formula	case	method	remark	valence band edge E_v relative to the vacuum above the top surface [eV]	conduction band edge with respect to the vacuum level above the slab [eV]
a bilayer of SnSSe (Se-Sn-S from the bottom) on HfSe2 in AbC BaC stacking	sites lettered from the bottom, anions in capitals, strained to a common lattice	rev-vdW-DF2	not checked against measurements	-6.098	-5.713